Simulation summary

the aqueous cleavage of the Si-O bond of SiH-O at a corner of the cage Si4O6, whose other corners bear H (a cluster model of hydrogen silsesquioxane) by HF2⁻ (microsolvated by 3 extra waters, 1 mol/L etchant, associative route) was studied in LC-ωPBE-D3(BJ)/SMD//B3LYP-D4 (remark: this method missed its lab check), where its Gibbs free energy of the reactant complex relative to the separated reactants at 25 °C equals 33.1 kJ/mol, its ΔG(separated reactants → intermediate adduct) at 25 °C equals 7.0 kJ/mol, its Gibbs energy of the Si–O cleavage transition state (TS2) at 25 °C measured from the reactants at infinite separation equals 16.2 kJ/mol and its ΔG(separated reactants → product complex) at 25 °C equals -61.2 kJ/mol. Within DLPNO-CCSD(T)/CBS//B3LYP-D4 plus ωB97M-V/SMD solvation, the H3O⁺-promoted hydrolysis of the Si–N bond of the Si3N4 model cluster Si(OH)3-NH2 in water (1 further explicit water, etchant at 1 mol/L, associative path) (remark: this method missed its lab check; with so few waters the separated reactants lie too high, so the etchant seems too reactive) is found to have a Gibbs free energy of the reactant complex relative to the separated reactants at 25 °C of -32.0 kJ/mol, a free energy of the Si–O bond-forming transition state TS1 relative to the isolated reactants at 25 °C of -24.8 kJ/mol, a ΔG(separated reactants → intermediate adduct) at 25 °C of -33.1 kJ/mol, a G(TS2) − G(separated reactants) for Si–N bond breaking with H transfer at 25 °C of 6.5 kJ/mol and a ΔG(separated reactants → product complex) at 25 °C of -95.8 kJ/mol. Within ωB97M-V/C-PCM//B3LYP-D4, W–O bond cleavage in WO2(OH)-OWO2OH (a cluster model of WO3) by OH⁻ in aqueous solution (hydrolysis reaction, 4 additional explicit waters, etchant concentration 1 mol/L) (remark: this method missed its lab check; includes the metal's uptake of water; the metal may hold too few waters; forms with a further bridge, which can be much lower, were left out) is found to have a Gibbs free energy of the reactant complex relative to the separated reactants at 25 °C of -168.1 kJ/mol, an activation free energy ΔG‡ for breaking the W-O bond at 25 °C (referenced to infinitely separated reactants) of -110.8 kJ/mol and a ΔG(separated reactants → product complex) at 25 °C of -108.3 kJ/mol. Within ωB97M-V/SMD//B3LYP-D4, the aqueous cleavage of the Ge-H bond of GeH(GeH3)2-H (a cluster model of germanium) by two HF (explicit solvation by 3 extra waters, 1 molar etchant in preassociated form, direct channel, not via an adduct) (remark: this method missed its lab check) is found to have a Gibbs free energy of the reactant complex relative to the separated reactants at 25 °C of 30.1 kJ/mol, a ΔGTS relative to the free reactants at 25 °C (Ge–F formed, Ge–H broken, 4 H transferred) of 139.1 kJ/mol and a ΔG(separated reactants → product complex) at 25 °C of 19.6 kJ/mol.